{"compound": "K3OBr", "space_group": "P4/mbm", "method": "r²SCAN+rVV10", "closest K–O contact distance [Å]": 2.58, "closest K–Br contact distance [Å]": 3.47}
{"compound": "Ca5Y3S8", "space_group": "R-3m", "method": "r2SCAN", "closest Y–S contact distance [Å]": 2.78, "closest Ca–S contact distance [Å]": 2.81}
{"compound": "tetragonal Co₃Ti₅", "space_group": "P4/mmm", "method": "r2SCAN", "closest Ti–Co contact distance [Å]": 2.58}
{"compound": "monoclinic ReAg₃Br₇", "space_group": "Cm", "method": "r²SCAN+rVV10", "closest Re–Br contact distance [Å]": 2.44, "closest Ag–Br contact distance [Å]": 2.60}
{"compound": "BaAu6Ge2", "space_group": "P4/mmm", "method": "r2SCAN", "closest Au–Ge contact distance [Å]": 2.62, "Au–Au nearest-neighbor distance [Å]": 2.89, "closest Ba–Au contact distance [Å]": 3.46}
{"compound": "rhombohedral In₂Pd₂Ti₃", "space_group": "R3̄m", "method": "r2SCAN", "closest Ti–Pd contact distance [Å]": 2.64, "closest Pd–In contact distance [Å]": 2.73, "Ti–Ti nearest-neighbor distance [Å]": 2.80}
{"compound": "monoclinic NbTi₂", "space_group": "P2₁/m", "method": "r2SCAN", "Ti–Ti nearest-neighbor distance [Å]": 2.72, "closest Ti–Nb contact distance [Å]": 2.74, "Nb–Nb nearest-neighbor distance [Å]": 2.79}
{"compound": "rhombohedral Cu₃Rb₃As₂", "space_group": "R3̄m", "method": "r²SCAN+rVV10", "closest Cu–As contact distance [Å]": 2.33, "closest Rb–As contact distance [Å]": 3.44, "Rb–Rb nearest-neighbor distance [Å]": 3.69}
{"compound": "In3AlF6", "space_group": "Immm", "method": "r2SCAN", "closest Al–F contact distance [Å]": 1.80, "closest In–F contact distance [Å]": 2.66}
{"compound": "BaFe(AsO4)2", "space_group": "C2", "method": "r²SCAN+U", "closest As–O contact distance [Å]": 1.67, "closest Fe–O contact distance [Å]": 2.00, "closest Ba–O contact distance [Å]": 2.81}
{"compound": "tetragonal Ga₃Pd₄ScLa₂", "space_group": "P4̄m2", "method": "r2SCAN", "closest Pd–Ga contact distance [Å]": 2.53, "closest Sc–Pd contact distance [Å]": 2.69, "closest La–Ga contact distance [Å]": 3.28}
{"compound": "orthorhombic TiSc", "space_group": "Pbcm", "method": "r2SCAN", "Ti–Ti nearest-neighbor distance [Å]": 2.77, "closest Sc–Ti contact distance [Å]": 2.88}